{"formula": "Pb₇S₆Te", "sg": "R3̄m", "case": "Bi_{Pb} defect (site 1 of 4), x_Bi = 4.76%", "xc": "r2SCAN", "lattice constant a [Å]": 4.285, "mean distance from the doped site to its 6 nearest neighbours [Å]": 3.009, "change in volume per atom [%]": 0.007}
{"formula": "Mg₄Sr", "sg": "I4/m", "xc": "PBEsol", "lattice constant a [Å]": 7.185, "lattice constant c [Å]": 5.305, "density [g/cm³]": 2.241, "mean distance to the nearest neighbour [Å]": 3.008, "shortest distance between two atoms [Å]": 2.899}
{"formula": "Al6P2As3Sb", "sg": "P3m1", "case": "Te substituting for As (site 3 of 3), 1 in 12", "xc": "r2SCAN", "lattice constant a [Å]": 4.040, "lattice constant c [Å]": 19.83, "mean distance from the doped site to its 4 nearest neighbours [Å]": 2.688, "change in volume per atom [%]": 1.202}
{"formula": "Zn₂Cd₂SeTe₃", "sg": "P4̄m2", "case": "Bi_{Te} defect (next to 4 Cd), sublattice concentration 1/12", "xc": "r2SCAN", "lattice constant a [Å]": 4.357, "lattice constant c [Å]": 12.73, "mean distance from the doped site to its 4 nearest neighbours [Å]": 2.838, "change in volume per atom [%]": 0.216}